Computed values

orthorhombic yttrium iron boride YFe4B12 [Immm]
functional: r²SCAN
formation energy per atom: 0.29 eV per atom

rhombohedral yttrium bismuth telluride Y2Bi2Te3 [R-3m]
functional: r2SCAN+rVV10
mean atomic volume: 34.9 Å³/atom

cubic potassium silver fluoride KAgF3 [Pm-3m]
functional: r²SCAN
net magnetization: 0.00 μB per atom

KMnO2 [C2/m]
functional: r2SCAN+U+rVV10
density ρ: 4.09 g/cc
decomposition energy ΔEd (compound minus competing phases): 6 meV per atom

monoclinic Cu3Ra4TeO12 [C2/m]
functional: r²SCAN
net magnetization: 0.00 μB per atom

tetragonal tantalum tungsten copper silicide Ta2WCu2Si2 [I4/mmm]
functional: PBE
net magnetization: 0.00 μB per atom

AgScSe2 [P21/m]
functional: r²SCAN
formation energy per atom: -1.23 eV per atom

Cr2O5 [I213]
functional: r2SCAN+U
mean atomic volume: 27.3 Å³/atom

tetragonal thallium zinc bromide Tl3ZnBr5 [I4/mcm]
functional: HSE06
calculated band gap Eg: 3.69 eV

Li2AlMoO4 [Cmc21]
functional: r2SCAN+U
mean atomic volume: 9.0 Å³/atom

monoclinic potassium chromium tin oxide KCrSnO4 [Pm]
functional: r²SCAN
calculated band gap Eg: 2.59 eV

trigonal HfAl2Sr2BaO8 [P-3]
functional: HSE06
calculated lowest direct bandgap: 5.46 eV
density ρ: 5.64 g/cc
decomposition energy ΔEd (compound minus competing phases): 48 meV per atom